DFT results

GeF3 in R-3, No. 148 was studied in r²SCAN+rVV10, where its net magnetization equals 0.00 μB per atom. Within r²SCAN+rVV10, TlSbP2S6 in P2_1, No. 4 is found to have a net magnetization of 0.00 μB per atom. Within r2SCAN, ordered Sr0.5Ca0.5Al2Se4 in P422, No. 89 is found to have a net magnetization of 0.00 μB per atom. Within r2SCAN, MgZn2-type YbMg2 is found to have a net magnetization of 0.00 μB per atom. barium pyrophosphate in P-62m, No. 189 was studied in r2SCAN, where its net magnetization equals 0.00 μB per atom. Within r²SCAN+rVV10, NaSrSn2P2 in P4mm, No. 99 is found to have a net magnetization of 0.00 μB per atom. Cs2PtAt6 in I4/mmm, No. 139 was studied in r²SCAN+rVV10, where its net magnetization equals 0.00 μB per atom. Within r²SCAN+rVV10, CaGeP2S6 in Pc, No. 7 is found to have a net magnetization of 0.00 μB per atom. LiYSe2 in Cm was studied in r2SCAN, where its net magnetization equals 0.00 μB per atom. Within r2SCAN, Ti2Tl2C in P-3m1, No. 164 is found to have a net magnetization of 0.00 μB per atom. YHg3 in P6_3/mmc, No. 194 was studied in r2SCAN, where its net magnetization equals 0.00 μB per atom. YCd2In in Fm-3m, No. 225 was studied in PBEsol, where its net magnetization equals 0.00 μB per atom. Within r²SCAN+rVV10, dolomite-type SrSn(BO3)2 is found to have a net magnetization of 0.00 μB per atom. Within r2SCAN, Sn4SbSe3 in Pm-3m, No. 221 is found to have a net magnetization of 0.00 μB per atom. Within r²SCAN+rVV10, Tl2GeSe2 in R-3m is found to have a net magnetization of 0.00 μB per atom. MgZrNi2Bi2 in I-42d, No. 122 was studied in r²SCAN+rVV10, where its net magnetization equals 0.00 μB per atom. strontium zinc oxide in P3_121, No. 152 was studied in r2SCAN, where its net magnetization equals 0.00 μB per atom. Ag2Sr3O4Cl2 in I4/mmm, No. 139 was studied in optB86b-vdW, where its net magnetization equals 0.00 μB per atom. RbNbB2O6 in Cm, No. 8 was studied in r2SCAN, where its net magnetization equals 0.00 μB per atom. Within r2SCAN, RhAsS in Pmn2_1, No. 31 is found to have a net magnetization of 0.00 μB per atom. Within r²SCAN+rVV10, CsRb2I6Br in Cm, No. 8 is found to have a net magnetization of 0.00 μB per atom. Within r2SCAN, alpha-osmium tetraphosphide is found to have a net magnetization of 0.00 μB per atom. tantalum dioxide in P-42_1m, No. 113 was studied in r²SCAN+rVV10, where its net magnetization equals 0.00 μB per atom. Within r2SCAN, K5Li4Au in P-3m1, No. 164 is found to have a net magnetization of 0.00 μB per atom. Hg2AuSbF6 in R-3 was studied in r2SCAN, where its net magnetization equals 0.00 μB per atom. Within PBEsol, ScZr in P4/mmm, No. 123 is found to have a net magnetization of 0.00 μB per atom. KAsH2 in P2_1, No. 4 was studied in r²SCAN+rVV10, where its net magnetization equals 0.00 μB per atom. Within r²SCAN+U, Li2MnF4 in I4/mmm, No. 139 is found to have a net magnetization of 0.00 μB per atom. RbTlBaCr2O8 in R3m, No. 160 was studied in r²SCAN+rVV10, where its net magnetization equals 0.00 μB per atom. LiRuIn2 in Fm-3m was studied in PBE, where its net magnetization equals 0.00 μB per atom. Mo6BC2 in P-31m, No. 162 was studied in r2SCAN, where its net magnetization equals 0.00 μB per atom. Within r2SCAN, Cs2AgAlAs2 in Ibam, No. 72 is found to have a net magnetization of 0.00 μB per atom.